DFT results

compound, symmetry, functional, g(E_F) [per eV per atom]
Y3GaC3, Pmma, r²SCAN, 0.30
InNb4S8, F-43m, r²SCAN, 0.54
Ti3Mn8In, Cm, r²SCAN, 0.60
CoNi2Pd, P4/mmm, r²SCAN, 0.89
Mg2Pd3As2, C2/m, r²SCAN, 0.35
HgIrBr6, C2/m, r²SCAN+rVV10, 0.33
NiAu4Zn3, P4/mmm, r²SCAN, 0.36
LaPdP, P63/mmc, r²SCAN, 0.17
RhPtZnIn, Pmmm, r²SCAN, 0.24
Zr3Rh2CuAl3, P-62m, r²SCAN, 0.31
YZnSi, P63/mmc, r²SCAN, 0.44
ScMn6As4, P-6m2, r²SCAN, 0.47
MgPd2Si, Pnma, r²SCAN, 0.37
Ag14GaSn, Amm2, r²SCAN, 0.26
BaSbSe3, P21/c, r²SCAN+rVV10, 0.055
MgNi5As3, Cmcm, r²SCAN, 0.47